Calculated properties

r2SCAN predicts that S-doped Σ13 (31-40)[0001] symmetric tilt grain boundary in hcp Ru (one solute atom per 0.83 nm²) (remark: not checked against measurements; the host has moments that may be an artifact) has an E$_{seg}$^FS (substitutional site in bulk Ru → most stable site on either fracture surface, negative = bound) of -5.28 eV.